Compound & Space group & Case & Functional & Formation energy [eV] \\
\hline
In₇P₂Sb₅ & P1, triclinic & neutral indium vacancy (site 2 of 7), 28-atom cell, from the pure elements & r2SCAN+D3(BJ)-ATM & 3.00 \\